First-principles data

Crystal	Case	Theory	Remark	Distance from the attacked Sn to the leaving O [Å]	Distance from the attacked Sn to the molecule's attacking H [Å]	Distance from the molecule's attacking H to the transferred H [Å]	Distance from the leaving O to the transferred H [Å]
amorphous ZnSnO3	reaction Sn-O + H2 → Sn-H + H-O of one molecule with one Sn-O bond, at one 1.96 Å bond picked for a low transition state, with the attacked Sn bonded to 5 O, and the leaving O to 2 Zn and 1 Sn at angles of 104° and 124° to the bond, with the molecule beside it, before it reacts	r2SCAN+rVV10	a learned potential made the glass	1.97	2.78	0.75	1.89